First-principles data

Compound, Case, Functional, Remark, "Core-level C 1s binding energy (from the vacuum level of the adsorbate-free surface, calibrated to one measured line) [eV]"
clean (-111)-oriented monoclinic HfO2 surface, "C atom (bonded to 2 H, O and C; one of 4 alike) of intact adsorbed Si(OEt)4, coverage = 0.76/nm2", PBEsol ΔSCF on r2SCAN+rVV10 geometries, "its lab check passed, but had no case like this", 291.79